Simulation summary

At the harmonic transition-state theory on optB88-vdW//rev-vdW-DF2 level, H2O* → OH* + H* on Mo(321) already carrying 2.7 × 10¹⁴ CH2CHCH2/cm² (surface cell area 1.11 nm²) (remark: the same calculation in rev-vdW-DF2 missed its lab check on clean surfaces' barriers) shows a log10 of the backward rate constant in site⁻¹ s⁻¹ at 300 °C and unit coverages of -3.5.

According to harmonic transition-state theory on RPBE//rev-vdW-DF2, the reaction Rh(EtCp)(cod)* → Rh(cyclo[C(CHCH3)CHCHCHCH])(cod)* + H* on Rh(100) (cod: 1,5-cyclooctadiene) (remark: an adsorbate's ring lies on the surface, and has nearly left its metal) has a log10 of the backward rate constant in site⁻¹ s⁻¹ at 300 °C and unit coverages of 5.6.

According to harmonic transition-state theory on rev-vdW-DF2, BH2OC(CF3)(CHC(CF3)(O))* → BHOC(CF3)(CHC(CF3)(O))* + H* on Ir(211) (remark: this method missed its lab check on barriers; the barrier may be far too high, as the path may not begin at the reactant's lowest pose) has a log10 of the backward rate constant in site⁻¹ s⁻¹ at 300 °C and unit coverages of 4.2.